[HSE06+D3] InSe [R3m]: volume per atom = 28 Å³/atom
[r2SCAN+rVV10 with independent particles and HSE06's gap, at 589 nm] InAl2P3 [Imm2], gap: HSE06, wavelength: 589, thickness: 500: n at 589 nm (for ħω < direct E_g) = 3.02, Δn at 589 nm (for hν < direct E_g) = 0.033
[DFT (r2SCAN)] LiAl4 [P-3m1]: volume per atom = 16 Å³/atom
[DFT (r2SCAN)] NiZrN [P4/nmm]: heat of formation = -1.2 eV per atom
[DFT (r2SCAN)] Nb5W [P2/m]: D_calc = 10.22 g/cm3, energy relative to the most stable decomposition products = 5 meV/atom, crystal binding energy relative to isolated atoms = 6.70 eV per atom, density of states at the Fermi level = 1.18 per eV per atom
[DFT (r2SCAN)] Na3F5 [P-3m1]: volume per atom = 13 Å³/atom
[DFT (r2SCAN)] simmonsite (Na2LiAlF6): total (electronic + ionic) dielectric constant = 7
[DFT (r2SCAN)] LaSb2Te [Cmcm]: volume per atom = 32 Å³/atom
[r2SCAN+rVV10] ZrP2S7 [C2]: heat of formation = -0.7 eV per atom
[DFT (r2SCAN)] Li2CdZnP2 [R3m]: D_calc = 4.09 g/cm3, energy relative to the most stable decomposition products = 17 meV/atom, crystal binding energy relative to isolated atoms = 2.68 eV per atom
[DFT (r2SCAN)] TiRuIrIn [P42/mmc]: D_calc = 12.22 g/cm3, energy relative to the most stable decomposition products = 10 meV/atom, crystal binding energy relative to isolated atoms = 5.74 eV per atom, density of states at the Fermi level = 0.15 per eV per atom
[DFT (r2SCAN)] SrGeH [Cmcm]: ρ(300 K) for 8 nm × 8 nm wire from r2SCAN = 34.1 μΩ·cm